First-principles data

According to r²SCAN+rVV10, H₂Se adsorbed on Ir(111)-(2×2)-O with 0.25 ML O in fcc hollows (associative (non-dissociative) adsorption at 0.98 nm⁻²) has a distortion energy of the surface on adsorption of 0.09 eV, a molecular deformation energy on adsorption of 0.01 eV, an interaction energy (E_int) of the distorted fragments, adsorbate and surface of -1.65 eV, a nonlocal dispersion contribution to the adsorption energy of -0.31 eV, a change in zero-point energy upon adsorption of 0.08 eV and a highest harmonic vibrational frequency of the adsorbate of 2299 cm-1.

At the r²SCAN+rVV10 level, N₂O on clean Si₀.₅Ge₀.₅(100)-p(2×2) with buckled dimers (associative (non-dissociative) adsorption at 0.82 nm⁻²) (remark: one random arrangement of the alloy; at best metastable, as a reacted form is lower in r2SCAN+rVV10) shows a distortion energy of the surface on adsorption of 0.13 eV, a molecular deformation energy on adsorption of 0.01 eV, an interaction energy (E_int) of the distorted fragments, adsorbate and surface of -0.46 eV, a nonlocal dispersion contribution to the adsorption energy of -0.13 eV, a change in zero-point energy upon adsorption of 0.02 eV and a highest harmonic vibrational frequency of the adsorbate of 2373 cm-1.